DFT results

SiO2(101) (α-cristobalite, 4.9 single silanols/nm²), band of the bend of OH bonded to Si (one mode per cell) at the reacting site after the step La-O-H* + Hf(NMe2)4 → La-O-Hf(NMe2)3* + HNMe2 (earlier: LaCp3 binds at O-H and loses Cp as CpH, then H2O replaces the grafted group's Cp with OH, releasing CpH (twice)), 1.6 nm² cell
functional: DFT (PBEsol)
remark: not checked against measurements; another conformer than in r2SCAN+rVV10; other bonds also changed, which the equation doesn't show; the product may have lower forms; rough, from few k-points
infrared intensity per cell, sum of the two in-plane polarizations: 44 km/mol

OH-terminated monoclinic HfO2(001) (7.6 bridging OH nm⁻²), band of the O-H stretch of hydrogen-bonded OH bonded to two Hf (the 2nd highest in wavenumber of 3 such; one mode per cell) at the reacting site before the step O-H* + (O)2HfCl2* → (O)3HfCl* + HCl (earlier: HfCl4 binds at O-H and loses Cl as HCl, then the grafted group loses Cl as HCl to another O-H; one surface proton had also moved), 1.1 nm² cell
functional: r2SCAN+rVV10
remark: not checked against measurements
IR intensity per cell with the field normal to the surface: 3.0 km/mol